DFT results

According to r2SCAN+rVV10, a Sn atom (bonded to 2 Cl, and to O of the surface) of intact adsorbed SnCl2 on (101)-oriented α-cristobalite SiO₂ with a single-silanol surface concentration of 4.9 × 10¹⁴ cm⁻² (at a coverage of 0.61/nm²) has a shortest bond length Sn-Cl of 2.42 Å, a longest bond length Sn-Cl of 2.44 Å, a bond length Sn-O (to the surface) of 2.31 Å and a height above the adsorbate-free surface's top heavy atom of 2.2 Å.